Computed values

r2SCAN gives a (121)-oriented CrLiSiO4 surface (Pnma, no. 62) a γ_surf of 1.4 J m⁻².
r2SCAN gives the (110) surface of Fe3Pd (Fm-3m) a γ_surf of 2.0 J m⁻².
r2SCAN+rVV10 gives a (10-15)-oriented K2Br surface (P6_3/mmc, no. 194) a γ_surf of 0.2 J m⁻².
r2SCAN predicts that the (310) surface of TiO2 (Pm-3m) has a γ_surf of 1.1 J m⁻². In experiments on TiO2 (rutile, P42/mnm), the mean surface energy is 2.2 J/m² (anhydrous surface).
r2SCAN gives a (201)-oriented cubic SnO2 surface (Pa-3, no. 205) a γ_surf of 1.5 J m⁻².
PBEsol gives a (21-31)-oriented Ir3Zr3SiP2 surface (P-62m, no. 189) a γ_surf of 2.1 J m⁻².
r2SCAN predicts that the (01-11) surface of MgPdTeO6 (P321) (remark: may be polar) has a γ_surf of 1.3 J m⁻².
r2SCAN+rVV10 gives a (100)-oriented Cs3BAs2 surface (C2/c, no. 15) a γ_surf of 0.3 J m⁻².
r2SCAN predicts that the (211) surface of La2Zr2O7 (Fd-3m) has a γ_surf of 1.7 J m⁻².
r2SCAN predicts that the (101) surface of BaLaSiO3N (Pnma) has a γ_surf of 0.9 J m⁻².
r2SCAN predicts that a (110)-oriented MoMgBa2O6 surface (Fm-3m, no. 225) has a γ_surf of 1.1 J m⁻².
r2SCAN+rVV10 gives a (001)-oriented SnCaTe2 surface (P4/mmm, no. 123) (alternative termination) a γ_surf of 0.5 J m⁻².
LDA gives a (13-1)-oriented ZnZr2N surface (C2/m, no. 12) a γ_surf of 1.6 J m⁻².
LDA gives the (01-15) surface of NiAlO2 (R-3m) (no spin) a γ_surf of 1.8 J m⁻².
r2SCAN+rVV10 predicts that a (201)-oriented PdCs4Te2Cl2 surface (Cmmm, no. 65) has a γ_surf of 0.3 J m⁻².
r2SCAN+rVV10 gives a (211)-oriented Ga5Cu3As2Te6 surface (I-43m, no. 217) (remark: may be polar) a γ_surf of 0.7 J m⁻².